tetragonal P42/nmc Hf₀.₅Zr₀.₅O₂ with Mn substituting 9.38% of the cation sites and charge-compensating vacancies on 4.69% of the O sites, unstressed, disorder represented by a single Zr₁₅Hf₁₄Mn₃O₆₁ quasirandom cell; r²SCAN+rVV10 (remark: not checked against measurements; the tetragonal cell is distorted, and is tetragonal only on average); Hill bulk modulus, B_H 196 GPa; polycrystalline shear modulus in the Hill approximation 66 GPa
CsCl-type HfRu, r2SCAN-optimized geometry; HSE06 + Boltzmann transport with a constant mean free path (remark: not checked against measurements); transverse orbital magnetoresistance Δρ/ρ at Bλ = 100 T nm (averaged over three axes) 0.98 %; transverse orbital magnetoresistance Δρ/ρ at Bλ = 1000 T nm (averaged over three axes) 50 %; three-axis-averaged longitudinal orbital magnetoresistance at Bλ = 100 T·nm 0.055 %; three-axis-averaged longitudinal orbital magnetoresistance at Bλ = 1000 T·nm 0.85 %
α-cristobalite SiO2(101) with 4.9 single silanols per nm², band of the antisymmetric C-H stretch of CH3 bonded to Si (2 modes per cell) at the reacting site after the step O-H* + SiMe2(NMe2)2 → O-SiMe(NMe2)2* + CH4, 1.6 nm² cell; r²SCAN+rVV10 (remark: not checked against measurements; the product may have lower forms); infrared band strength per cell for out-of-plane polarisation 5.7 km/mol
alpha-gallium oxide, Cᵢ defect; r²SCAN with HSE06 band edges (remark: a lower state may be missing; such peaks were too low in GaN); emission peak energy for radiative hole capture in charge state -1 2.65 eV
Ir(111) with adsorbed IrH(CO); rev-vdW-DF2; net atoms-in-molecules (AIM) charge of the adsorbate -0.08 e; adsorbate-induced work function change, one adsorbate per 1.03 nm² -0.14 eV; largest harmonic frequency of the adsorbed species 1972 cm⁻¹
bare NiAl (110) substrate, Ti atom (bonded to 4 O, and to Ni of the surface) of intact adsorbed Ti(OMe)4, adsorbed at a surface density of 1.08 × 10¹⁴ per cm²; RPBE ΔSCF on r²SCAN+rVV10 geometries (remark: not checked against measurements; less sure for a transition metal in a compound); core-level Ti 2p3/2 binding-energy shift (relative to Ti bonded to 4 O in gaseous Ti(OMe)4, after adding the adsorbate-free surface's work function) -2.32 eV
amorphous 3:1:1 indium-gallium-zinc oxide, In atom (neighbours O at 2.13, 2.14, 2.18, 2.22 and 2.29 Å; H at 1.91 Å; nearest metal Zn at 3.09 Å; 1.91 Å from the defect) at an O vacancy holding one H (charge +1; as H on metal; the missing O was bonded to 3 In; nearest metals In at 2.0 Å, In at 2.1 Å, In at 2.2 Å, In at 3.2 Å and Ga at 3.6 Å); HSE06 on r²SCAN geometries (remark: such values missed their lab check, which had only other elements; a learned potential made the glass); ¹¹⁵In quadrupolar coupling constant C_Q -186 MHz; quadrupolar asymmetry 0.39
a-AlF₃, reaction Al* + F* + CH4(g) → Al(CH3)* + HF(g) at a top Al atom (originally bonded to 5 F), 1.39 nm² surface cell; rev-vdW-DF2//r²SCAN+rVV10 (remark: not checked against measurements; one site of one small amorphous model); reaction energy of the ligand's uptake 1.81 eV